At the DFT-PBEsol level, the band of the symmetric Ge-H stretch of GeH3 bonded to Ge (one mode per cell) at the reacting site after the step Ge2H6(g) → GeH3* + GeH3* (at the two atoms of one dimer (bare Si and bare Ge)) on H/Si(001)-(2×1) (fully covered apart from the reacting sites) (2.4 nm² cell) (remark: the product may have lower forms) shows a mean length of the stretching bonds of 1.537 Å.
According to DFT-PBEsol, the band of the symmetric Mo-Si stretch of SiH bonded to four Mo (one mode per cell) at the reacting site after the step SiH2* → SiH* + H* (earlier: SiH4 dissociates at its bond to H, then the fragment gives H to the face) on bare molybdenum (110) substrate (1.1 nm² cell) (remark: the product may have lower forms) has a mean length of the stretching bonds of 2.568 Å.
At the DFT-PBEsol level, the band of the C-C stretch of CH bonded to two C and two Ru (mixed with the bend of CH bonded to two C and two Ru; C-C stretch of CH bonded to two C and Ru; one mode per cell) at the reacting site after the step RuCp2 → C10H9Ru* + H* (RuCp2 dissociates at a C-H bond of a ring) on Ru(0001), with a quarter layer of O in hcp hollows (2×2) (1.0 nm² cell) (remark: the product may have lower forms) shows a mean length of the stretching bonds of 1.481 Å.
According to rev-vdW-DF2, the band of the C-C stretch of CH bonded to two C and Hf (mixed with the bend of CH bonded to two C and Hf; the higher in wavenumber of 2 such; 4 modes per cell) at the reacting site after the step O-H* + HfCp2Cl2 → O-Hf(C5H5)2Cl* + HCl on hydroxylated (-111) surface of monoclinic HfO₂ with 2.3 terminal OH/nm² and 2.3 bridging OH/nm² (1.3 nm² cell) (remark: the product may have lower forms) has a mean length of the stretching bonds of 1.421 Å.
According to rev-vdW-DF2, the band of the symmetric Si-C stretch of CH3 bonded to Si (one mode per cell) at the reacting site after the step SiMe3Cl → SiMe3* + Cl* on clean TiN(100) (1.2 nm² cell) (remark: the product may have lower forms) has a mean length of the stretching bonds of 1.894 Å.
At the r²SCAN+rVV10 level, the band of the O-H stretch of weakly hydrogen-bonded OH bonded to Hf and Si (mixed with the O-H stretch of hydrogen-bonded OH bonded to Si; one mode per cell) at the reacting site after the step O-HfCl3* + HCOOH → O-HfCl2(O2CH)* + HCl (earlier: HfCl4 binds at O-H and loses Cl as HCl) on α-cristobalite SiO₂(101) with a single-silanol density of 4.9 nm⁻² (1.6 nm² cell) (remark: the product may have lower forms) shows a mean length of the stretching bonds of 0.974 Å, a Cartesian force constant between the bond's two atoms (along the bond) of 44.6 eV/Å², a share of the named motion in the band of 59 % and a hydrogen-bond length from H to O of 2.34 Å.
At the r²SCAN+rVV10 level, the band of the antisymmetric B-H stretch of BH2 bonded to two Ge (one mode per cell) at the reacting site after the step B2H6(g) → BH3* + BH3(g) (at two bonded surface atoms (bare Ge and bare Ge)) on otherwise H-saturated Ge(110) surface (1.4 nm² cell) (remark: the product may have lower forms) shows a mean length of the stretching bonds of 1.192 Å and a Cartesian force constant between the bond's two atoms (along the bond) of 22.0 eV/Å².
According to r²SCAN+rVV10, the band of the symmetric Si-C stretch of CH3 bonded to Si (one mode per cell) at the reacting site before the step O-SiMe3* + TiCl4 → O-TiCl3* + SiMe3Cl (earlier: SiMe3(NMe2) binds at O-H and loses NMe2 as HNMe2) on hydroxylated α-Al₂O₃(0001) surface with 15.3 bridging OH groups per nm² (1.4 nm² cell) has a mean length of the stretching bonds of 1.882 Å, a Cartesian force constant between the bond's two atoms (along the bond) of 13.7 eV/Å² and a share of the named motion in the band of 61 %.
At the r²SCAN+rVV10 level, the band of the N-H stretch of hydrogen-bonded NH bonded to Ga and Hf (one mode per cell) at the reacting site after the step N-H* + HfCl4 → N-HfCl3* + HCl on GaN(10-10), with one NH2 on each top Ga and one H on each top N (1.0 nm² cell) (remark: the product may have lower forms) shows a mean length of the stretching bonds of 1.030 Å, a Cartesian force constant between the bond's two atoms (along the bond) of 35.8 eV/Å² and a hydrogen-bond length from H to N of 2.05 Å.
At the DFT-PBEsol level, the band of the Al-Cl stretch of Cl bonded to Al (one mode per cell) at the reacting site after the step O-AlCl2* + H2O → O-AlCl(OH)* + HCl (earlier: AlCl3 monomer binds at O-H and loses Cl as HCl) on amorphous InGaZnO₄ surface carrying 6.9 × 10¹⁴ OH/cm² (1.2 nm² cell) (remark: one small patch, and a learned potential made the glass; the product may have lower forms) shows a mean length of the stretching bonds of 2.116 Å.
At the r²SCAN+rVV10 level, the band of the symmetric C-H stretch of CH2 bonded to C and Zn (one mode per cell) at the reacting site after the step ZnEt2 → ZnEt* + Et* on bare iridium (111) substrate (1.0 nm² cell) (remark: the product may have lower forms) shows a mean length of the stretching bonds of 1.095 Å.